DFT results

DFT-r2SCAN predicts that Ca2CuO3 (Immm) has a net magnetic moment μ of 0.00 μ_B/atom.
DFT-PBE gives Na2O2 (Immm) a net magnetic moment μ of 0.00 μ_B/atom.
DFT-PBE gives CeIr3B2 (P6/mmm) a net magnetic moment μ of 0.09 μ_B/atom.
r2SCAN0 gives MgCO3 (P6322) a net magnetic moment μ of 0.00 μ_B/atom.